{"formula": "AuFe4Hf5", "sg": "P4/mmm, #123", "case": "on the lattice of Ti5Fe4Au", "xc": "PBEsol", "average nearest-neighbor distance [Å]": 2.559, "mean first-shell distance at the Hf site [Å]": 2.535}
{"formula": "IrPt5TaW", "sg": "Amm2, #38", "case": "on the lattice of TaWIrCo5", "xc": "r²SCAN", "average nearest-neighbor distance [Å]": 2.540, "⟨d⟩ from the Pt site to its 12 NNs [Å]": 2.575}
{"formula": "C40 VSi2", "sg": "P6222", "case": "+1% biaxial strain in the (11-20) plane, other dimensions held", "xc": "r²SCAN", "average nearest-neighbor distance [Å]": 2.493, "minimum first-shell coordination distance d_min of V [Å]": 2.510, "maximum distance from V to its first-shell neighbors [Å]": 2.680}
{"formula": "Cd5S5SeSn", "sg": "P3m1, #156", "case": "on the lattice of Pb5SnS5Se", "xc": "PBEsol", "average nearest-neighbor distance [Å]": 2.582, "⟨d⟩ from the Cd site to its 6 NNs [Å]": 3.014}
{"formula": "Y3NiLiCuAl3", "sg": "P-62c", "case": "+2.4% biaxial strain in the (0001) plane, other dimensions held", "xc": "r²SCAN", "average nearest-neighbor distance [Å]": 2.758, "minimum first-shell coordination distance d_min of Cu [Å]": 2.861, "maximum distance from Cu to its first-shell neighbors [Å]": 2.997}
{"formula": "Au2Ti", "sg": "I4/mmm, #139", "case": "+2.4% shear strain between [100] and [001]", "xc": "PBEsol", "average nearest-neighbor distance [Å]": 2.762, "minimum first-shell coordination distance d_min of Au [Å]": 2.762, "maximum distance from Au to its first-shell neighbors [Å]": 2.833}
{"formula": "Al4CCa4N3P4", "sg": "I4mm, #107", "case": "on the lattice of Ca4Fe4P4CN3", "xc": "PBEsol", "average nearest-neighbor distance [Å]": 1.935, "⟨d⟩ from the Al site to its 4 NNs [Å]": 2.323}
{"formula": "Eu2O2Se", "sg": "P-3m1", "case": "on the lattice of Eu2O2S", "xc": "PBEsol", "average nearest-neighbor distance [Å]": 2.409, "⟨d⟩ from the Se site to its 6 NNs [Å]": 2.927}
{"formula": "Zn2LaBiO6", "sg": "R-3", "case": "+3.6% shear strain between [11-20] and [1-100]", "xc": "HSE06", "average nearest-neighbor distance [Å]": 2.047, "minimum first-shell coordination distance d_min of La [Å]": 2.412, "maximum distance from La to its first-shell neighbors [Å]": 2.451}
{"formula": "delta-AuSn", "sg": "P63/mmc", "case": "+1.5% uniaxial strain along [0001], other dimensions held", "xc": "r²SCAN", "average nearest-neighbor distance [Å]": 2.862, "minimum first-shell coordination distance d_min of Au [Å]": 2.834, "maximum distance from Au to its first-shell neighbors [Å]": 2.890}
{"formula": "GeNTi2", "sg": "P6_3/mmc, #194", "case": "+4.5% shear strain between [0001] and [1-100]", "xc": "r²SCAN", "average nearest-neighbor distance [Å]": 2.216, "minimum first-shell coordination distance d_min of Ge [Å]": 2.639, "maximum distance from Ge to its first-shell neighbors [Å]": 3.029}
{"formula": "AuRhSe2", "sg": "P63/mmc", "case": "+2.25% shear strain between [0001] and [11-20]", "xc": "HSE06", "average nearest-neighbor distance [Å]": 2.435, "minimum first-shell coordination distance d_min of Au [Å]": 2.422, "maximum distance from Au to its first-shell neighbors [Å]": 2.422}
{"formula": "Cr3O8Zn3", "sg": "R-3m, #166", "case": "spins 120° order", "xc": "PBEsol", "average nearest-neighbor distance [Å]": 1.963}
{"formula": "S2Se4Sn2Ta", "sg": "C2/m, #12", "case": "+2.25% shear strain between [010] and [100]", "xc": "r²SCAN+D3(BJ)", "average nearest-neighbor distance [Å]": 2.575, "minimum first-shell coordination distance d_min of S [Å]": 2.553, "maximum distance from S to its first-shell neighbors [Å]": 2.610}
{"formula": "As2Cs3K2Rb", "sg": "P3m1, #156", "case": "on the lattice of Cs3RbK2Sb2", "xc": "HSE06", "average nearest-neighbor distance [Å]": 3.757, "⟨d⟩ from the As site to its 11 NNs [Å]": 3.953}
{"formula": "Mg2Pb3S5", "sg": "C2/m, #12", "case": "on the lattice of Pb3Cd2S5", "xc": "HSE06", "average nearest-neighbor distance [Å]": 2.690, "⟨d⟩ from the Mg site to its 6 NNs [Å]": 2.784}